Calculated properties

We ran r2SCAN on tetragonal Al2Ni3 (P4/mmm) and found that its nearest neighbours (Ni–Al) is 2.42 Å and its nearest neighbours (Ni–Ni) is 2.43 Å.
When tetragonal O3SrZr (I4/mcm) is calculated with r2SCAN, the mean electron mass is 0.70 electron masses.
We ran r²SCAN+rVV10 on BaTiSe3 (Cmc21) and found that its quadrupole coupling size (Ti) is 16.0 MHz and its highest NQR line (Ti) is 3.39 MHz.
We ran r2SCAN on CePtAl2 (Cmcm) and found that its states at the Fermi level is 0.59 per eV per atom.
We ran r²SCAN+rVV10 on monoclinic AlCs2GaSe4 (C2) and found that its volume is 33 Å³ per atom.
We ran r²SCAN + SOC on triclinic C9H12N2O6 (P1) and found that its valence spin splitting is 0.00 meV and its conduction spin splitting is 0.00 meV.
We ran r2SCAN on monoclinic AgCa2Cu2 (C2/c) and found that its interband ε2 (3 eV) is 4.9 and its interband ε2 (5 eV) is 3.4.
When monoclinic CaFeLaO6Ti (Pc) is calculated with r²SCAN+U shifted to the HSE06 gap, the onset of direct absorption at 1 per μm is 3.61 eV, the calculated onset above band gap is 0.14 eV, the onset of direct absorption at 10 per μm is 4.08 eV, the direct absorption at 589 nm is 0.00 per μm and the efficiency of an ideal solar cell 0.5 μm thick by direct absorption is 0.9 %.